formula, symmetry, system, method, remark, result, measured
monoclinic Sr2MgAl3, Cm, -, r2SCAN, -, calculated band gap 0.00 eV, -
monoclinic Sc3Tl2InS6, C2/m, -, r2SCAN+rVV10, doubtful, mean electron mass 0.83 electron masses, -
zinc-blende BeS, F-43m, +1% uniaxial strain along [001], M06-SX, -, volume 14.3 Å³ per atom, -
tetragonal KRbNa2Se2, P4mm, -, PET-OMat-S+D3(BJ) (machine-learned potential), -, energy of formation -1.15 eV per atom, -
orthorhombic AgScSnS4, Imma, -, r2SCAN, -, lowest optical phonon at the zone centre (negative if imaginary) 61.65 cm⁻¹; mean lattice thermal conductivity at 300 K with a single isotope of each element 2.201 W/(m K), -
tetragonal MnFe2Pd3, P4/mmm, -, HSE06, not the ground state; doubtful: it relaxed to a cell whose proportions differ from the given one's by over 8%, calculated band gap 0.00 eV, -
monoclinic Ag2In, Cm, -, PET-OMat-S (machine-learned potential), without LO-TO splitting, top optical phonon 156 cm⁻¹, -
rhombohedral MnGaF6, R-3, -, r2SCAN, -, lowest optical phonon at the zone centre (negative if imaginary) -1400 cm⁻¹, -
tetragonal LaMg2Cu2, I4/mmm, -, optB88-vdW, without LO-TO splitting, top optical phonon 320 cm⁻¹, -
Cu4ZrS4, I-42m, -0.8% biaxial strain in the (110) plane, MACE-MPA-0 (machine-learned potential), -, "energy relative to the unstrained cell 1.026 meV/atom; mean in-plane stress, positive in tension -1.121 GPa", -
hexagonal TaRuCo, P6_3/mmc, at 6 GPa, r2SCAN+rVV10, -, volume 13.2 Å³ per atom, -
trigonal CaAlGeH, P3m1, -, PBEsol on HSE06 bands with spin–orbit coupling, -, electron mobility at 300 K (mean over directions) 164.4 cm²/(V s); electron mobility at 300 K (in the basal plane) 226.4 cm²/(V s); electron mobility at 300 K (along c) 40.43 cm²/(V s); hole mobility at 300 K (mean over directions) 227.7 cm²/(V s); hole mobility at 300 K (in the basal plane) 255.1 cm²/(V s); hole mobility at 300 K (along c) 172.9 cm²/(V s), -
cubic TiCo7, Fm-3m, -, MACE-MPA-0 (machine-learned potential), -, lowest optical phonon at the zone centre (negative if imaginary) 82.74 cm⁻¹, -
rhombohedral Mn, R-3m, under biaxial strain of -2% in the (0001) plane, r2SCAN, -, lattice constant a 2.408 Å; lattice constant c 18.16 Å; density 9.005 g/cm³; mean distance to the nearest neighbour 2.408 Å; shortest distance from Mn to its first shell of neighbours 2.408 Å; longest distance from Mn to its first shell of neighbours 2.450 Å, unstrained Mn (bcc): density 7.43 g/cm³ (293 K)
tetragonal W2Ir3Zn, P4/mmm, -, HISS, -, calculated band gap 0.00 eV, -
Pt5In, P-62m, -, PBEsol, -, "resistivity times mean free path, ρλ (along c) 9.632 10⁻¹⁶ Ω m²", -